Calculated properties

## wurtzite aluminum nitride
derived from diffusion Monte Carlo on cohesion (with LDA's fixed nodes) and from the RPA on formation and cohesion (on r2SCAN's orbitals) results
amount by which the random phase approximation underestimates the cohesive energy: 0.22 eV atom⁻¹